{"formula": "Ga2Sn3", "sg": "R-3c", "xc": "r2SCAN", "mean Bader basin volume (Ga) [Å³]": 20.9, "mean Bader basin volume (Sn) [Å³]": 27.3}
{"formula": "Sr₂Au₂Zn", "sg": "Immm", "xc": "r2SCAN", "permittivity at 633 nm (ε1)": -14, "permittivity at 633 nm (ε2)": 9.7}